Hf3HgC2 (space group P63/mmc) was studied in DFT (r2SCAN), where its G equals 105 GPa and its tensile modulus equals 260 GPa.

Within DFT (r2SCAN), cubic Pd₇Al (space group Fm3̄m) is found to have a G of 50 GPa and a tensile modulus of 139 GPa.